First-principles data

Q: What does r2SCAN give for Zn-V co-doped wurtzite AlN with 4.17% Zn and 2.08% V on the cation sites (stress-free, single Al45Zn2VN48 special quasirandom structure, collective polarization reversal through the hexagonal-BN-like intermediate) (remark: the same calculation in r2SCAN+rVV10 missed its lab check; real films switch at far lower fields)?
A: The forward intrinsic coercive field (maximum-slope estimate from the switching path) is 30.3 MV/cm and the intrinsic coercive field from the maximum slope of the switching path, backward is 30.4 MV/cm.